DFT results

Crystal; Symmetry; System; Method; Remark; Result
m-zirconium dioxide; -; Ge replacing Zr neighboring Ge replacing Zr, charge -2; r2SCAN; -; "net Bader charge of one oxygen atom located 3.8 Å from the centre of the defect -1.30 e; net Bader charge of one oxygen atom located 3.9 Å from the centre of the defect -1.31 e; net Bader charge of one zirconium atom located 4.0 Å from the centre of the defect 2.65 e; net Bader charge of one oxygen atom located 4.4 Å from the centre of the defect -1.32 e; net Bader charge of one zirconium atom located 4.4 Å from the centre of the defect 2.66 e; net Bader charge of one oxygen atom located 4.9 Å from the centre of the defect -1.30 e"
La2O3(0001) (hexagonal phase, clean surface); -; "surface O atom (bonded to H and 3 La; 0.5 Å above the adsorbate-free surface's top heavy atom) beside reacted H2S (split into SH (on La) and H (on O)), coverage 0.83 per nm²"; r2SCAN on r2SCAN+rVV10 geometries; other products may be lower; atoms-in-molecules (AIM) charge on O in the ground state -1.40 e
HZO; Pc; Y replacing Zr neighboring interstitial H, polar orthorhombic phase, Hf and Zr in alternate (001) planes, charge -2, atom: O with 2 Hf at 2.06 to 2.32 Å, 1 Zr at 2.21 Å, 1 Y at 2.22 Å and 3 O at 2.41 to 2.59 Å, 2.2 Å from the defect; r2SCAN; -; "QTAIM atomic charge of O in the ground state -1.34 e; defect-induced change in the Bader charge on oxygen -0.02 e"
H-covered Ge(100)-p(2×1) with all dimers doubly occupied (one H per dimer Ge); -; "O atom (in HO3Ru; bonded to Ru) of reacted RuO4 (split into GeHO3Ru (with GeH from the slab, on Ge) and O (on Ge)), coverage 0.78 per nm²"; r2SCAN on r2SCAN+rVV10 geometries; "other products may be lower; less sure, as electrons probably drifted into a level that the hole pulls down"; "net Bader charge of the core-ionized oxygen atom, core-hole charge included -0.51 e; Bader electrons gained by the adsorbate upon core-hole creation (overestimates the charge transfer) 0.80"
hydroxylated m-HfO2(001) at a bridging OH coverage of 7.6 nm⁻²; -; "surface O atom (bonded to 2 Hf, and to B of the adsorbate; 0.2 Å below the adsorbate-free surface's top heavy atom) beside reacted B2H6 (rearranged), coverage 0.95 per nm²"; r2SCAN on r2SCAN+rVV10 geometries; other products may be lower; "atoms-in-molecules (AIM) charge on O in the ground state -1.43 e; net Bader charge of the core-ionized oxygen atom, core-hole charge included -0.86 e"
bare amorphous Al2O3; -; "surface O atom (bonded to 3 Al; 1.3 Å below the adsorbate-free surface's top heavy atom) beside intact adsorbed MeOH, coverage 0.90 per nm²"; r2SCAN on r2SCAN+rVV10 geometries; "one small patch, and a learned potential made the glass; at best metastable, as a reacted form is lower"; "atoms-in-molecules (AIM) charge on O in the ground state -1.65 e; net Bader charge of the core-ionized oxygen atom, core-hole charge included -0.92 e"
amorphous SiO2 with 4.1 OH per nm²; -; "surface O atom (bonded to H and Si, and to Al of the adsorbate; donating an H bond to O; 0.9 Å below the adsorbate-free surface's top heavy atom) beside the adsorbed product of the step O-H* + AlMe2(OiPr) → O-AlMe(OiPr)* + CH4, coverage 0.69 per nm²"; r2SCAN on r2SCAN+rVV10 geometries; "one small patch, and a learned potential made the glass; the surface is metastable, as it has a lower form; the product may have lower forms"; "atoms-in-molecules (AIM) charge on O in the ground state -1.54 e; net Bader charge of the core-ionized oxygen atom, core-hole charge included -0.91 e"
rhombohedral LAO; -; N replacing O neighboring an O vacancy, charge +1, atom: O with 2 Al at 1.77 to 1.89 Å and 4 La at 2.55 to 2.90 Å, 3.8 Å from the defect; r2SCAN; -; "QTAIM atomic charge of O in the ground state -1.58 e; defect-induced change in the Bader charge on oxygen -0.03 e"